First-principles data

WC (10-10) (P-6m2)/Zr2Si (001) (I4/mcm) by r2SCAN+rVV10 => work of separation (WoS) 4.83 J/m², minimum distance across the interface d_min 2.28 angstrom, ΔΦ (WC relative to Zr2Si) 1.25 eV
MgAu (100) (Pm-3m)/MgMoO4 (110) (C2/m) by r2SCAN+rVV10 (remark: this method failed a lab check: work of separation) => work of separation (WoS) 1.19 J/m²
KAs (010) (P2_12_12_1)/ZnO (0001)A (P6_3mc) by r2SCAN+rVV10 => work of separation (WoS) 1.14 J/m², minimum distance across the interface d_min 2.47 angstrom, interface dipole -1.66 eV
PtCoO2 (01-12) (R-3m)/BP (111)B (F-43m) by r2SCAN+rVV10 (remark: this method failed a lab check: work of separation) => work of separation (WoS) 2.20 J/m²
P63/mmc ZrNi3(10-10) on Fd-3m LiZn(100) by r2SCAN+rVV10 => work of separation (WoS) 2.55 J/m², minimum distance across the interface d_min 2.29 angstrom, ΔΦ (ZrNi3 relative to LiZn) 1.49 eV
Cmcm YGe3(010) on F-43m CdSe(100) by r2SCAN+rVV10 (remark: this method failed a lab check: work of separation) => work of separation (WoS) 1.55 J/m²
Er2O2Se (01-11) (P-3m1)/InSe (0001) (R3m) by r2SCAN+rVV10 => work of separation (WoS) 0.350 J/m², minimum distance across the interface d_min 3.11 angstrom, interface dipole 0.179 eV
InGaSb2 (100) (P-4m2) [zincblende (110)]/CuInS2 (110) (I-42d) by r2SCAN+rVV10 => work of separation (WoS) 0.614 J/m², minimum distance across the interface d_min 2.55 angstrom, interface dipole -0.354 eV
SrS2 (001) (I4/mcm)/BiOCl (001) (P4/nmm) by r2SCAN+rVV10 => work of separation (WoS) 0.314 J/m², minimum distance across the interface d_min 3.11 angstrom, interface dipole -0.0915 eV
C2 Ni5Ge3(100) on Fm-3m Xe(110) by r2SCAN+rVV10 (remark: this method failed a lab check: work of separation) => work of separation (WoS) 0.189 J/m²
Pm-3m NdHg(110) on P-1 In4Sn3O12(001), fit 2 by r2SCAN+rVV10 (remark: this method failed a lab check: work of separation) => work of separation (WoS) 3.10 J/m²
InN (10-10) (P6_3mc)/BaTe2 (101) (I4/mcm) by r2SCAN+rVV10 => work of separation (WoS) 1.36 J/m², minimum distance across the interface d_min 2.18 angstrom, interface dipole 0.471 eV
SrCuAs (0001) (P6_3/mmc)/WSe2 (0001) (P6_3/mmc) by r2SCAN+rVV10 => work of separation (WoS) 0.596 J/m², minimum distance across the interface d_min 3.10 angstrom, interface dipole -2.24 eV
WS2 (0001) (P6_3/mmc)/ZnF2 (101) (P4_2/mnm) by r2SCAN+rVV10 => work of separation (WoS) 0.342 J/m², minimum distance across the interface d_min 2.94 angstrom, interface dipole -0.406 eV
Fddd TiSi2(111) on P-31c Ti6O(0001) by r2SCAN+rVV10 => work of separation (WoS) 4.04 J/m², minimum distance across the interface d_min 2.46 angstrom, ΔΦ (TiSi2 relative to Ti6O) -0.0621 eV
GeO2 (100) (P4_2/mnm)/Sc2Si2O7 (110) (C2/m) by r2SCAN+rVV10 => work of separation (WoS) 0.275 J/m², minimum distance across the interface d_min 2.54 angstrom, interface dipole -0.270 eV